First-principles data

According to B3LYP-D4/C-PCM, the first intermediate in the aqueous cleavage of the Si-Si bond of Si(SiH3)(SnH3)(OH)-SiH3 (a cluster model of SiGeSn) by OH⁻ (3 further explicit waters, etchant at 1 mol/L, associative path; at this point: adduct) has a Si(central)–Si(leaving) bond length of 2.355 Å.

At the DFT (PBEsol) level, H at the coincidence interface of Mo(110) with N-terminated wurtzite AlN(000-1) (one solute atom per 0.84 nm², matched at 6:5 surface cells, rotated by 19.5°, AlN strained by 1.4% and -0.6%) (remark: not checked against measurements; an idealized interface, with no sites tried inside the AlN) shows a solute trapping energy at the most stable trap site relative to an interstitial site in bulk Mo, negative if trapped of -0.54 eV.

According to DFT (r2SCAN), C on Si's site next to Ge on Si's site in α-quartz SiO2 [P3221] (charge +1, C1 symmetry) has a ⟨d(C–O)⟩ over 3 O neighbors of the defect C of 1.282 Å and a total spin moment m_spin of 1 μ_B.

According to HSE06 on r²SCAN geometries, a Zn atom (bonded to 4 O; 3.85 Å from the defect) at interstitial H (charge -1; as H on metal; nearest metals Ga at 1.6 Å, Ga at 2.0 Å, In at 2.6 Å, Zn at 3.5 Å and Zn at 3.5 Å) in a-InGaZnO4 obtained at a quenching rate of 270 K ps⁻¹ (remark: such values missed their lab check; a learned potential made the glass; usually not the lowest form at this charge) has a ⁶⁷Zn NMR quadrupolar coupling parameter C_Q of 19.1 MHz.

At the r²SCAN-D4//PBE0-D3(BJ) level, the gas-phase reaction Ga(iPr-amd) → Ga + iPr-amd (iPr-amd: N,N'-diisopropylacetamidinato) (remark: not checked against measurements) shows a bond dissociation enthalpy, ΔH_298 of 345.1 kJ/mol.

At the DFT (r2SCAN) level, Ta on Al's site in wurtzite AlN [P63mc] (in its lowest form at each charge) (remark: not checked against measurements) shows a (2+/+) CTL above the VBM of 2.84 eV, a pressure dependence of the (+2/+1) level above EV, d(ET − EV)/dP of -1 meV/GPa and a shift per unit pressure of the (+2/+1) trap depth measured from the conduction band edge, EC − ET of 44 meV/GPa.

According to PBEsol (partly with r²SCAN force constants) + T-matrix and Boltzmann transport, substitutional H in cubic diamond (carbon) (charge -1, 2 unpaired electrons, H relaxed off the site, no free-carrier scattering, 1e20 defects/cm³) (remark: the same calculation in r2SCAN missed its lab check on dopants that give free carriers; leaves out scattering by the defect's spin or reorientation; from a small supercell, whose images affect the defect strongly) has a κ_lat at 300 K with boundary scattering (L = 20 nm) of 64.8 W/mK, a κ_lat at 300 K with boundary scattering (L = 100 nm) of 178 W/mK and a κ_lat at 300 K with boundary scattering (L = 1000 nm) of 398 W/mK.

At the transition-state theory on rev-vdW-DF2//r²SCAN+rVV10 level, the ligand transfer F* + SiCl2(CH3)2 → Cl* + SiFCl(CH3)2, which hands Cl to a top Ti atom (originally bonded to 4 O and 2 F) on fluorinated anatase TiO2(101), with 10.3 F per nm² (1.16 nm² cell) (remark: r2SCAN+rVV10 missed its lab check on barriers) shows a common logarithm of the reaction frequency per free site in s⁻¹ at 150 °C, gas supplied at 1 Torr of -12.0, a common logarithm of the reaction frequency per free site in s⁻¹ at 250 °C, gas supplied at 1 Torr of -9.7, a common logarithm of the reaction frequency per free site in s⁻¹ at 350 °C, gas supplied at 1 Torr of -8.0, a log10 of the rate constant (s⁻¹) from the adsorbed state at 150 °C of -3.2, a log10 of the rate constant (s⁻¹) from the adsorbed state at 250 °C of -0.4 and a log10 of the rate constant (s⁻¹) from the adsorbed state at 350 °C of 1.6.